DFT results

When the reaction N-Hf(NH2)2(NEtMe)* + NH3 → N-Hf(NH2)3* + HNEtMe (co-reactant's ligand exchange; following N-H* + Hf(NEtMe)4 → N-Hf(NEtMe)3* + HNEtMe and then N-Hf(NEtMe)3* + NH3 → N-Hf(NH2)(NEtMe)2* + HNEtMe and then N-Hf(NH2)(NEtMe)2* + NH3 → N-Hf(NH2)2(NEtMe)* + HNEtMe; the grafted Hf is bonded to one NH and one NH2 of the surface) on β-Si₃N₄(0001) terminated with 6.0 NH₂ and 6.0 NH groups per nm² (periodic surface cell, 1.50 nm²) is calculated with r2SCAN+rVV10, the length of the new Hf-N bond in the product is 2.03 Å.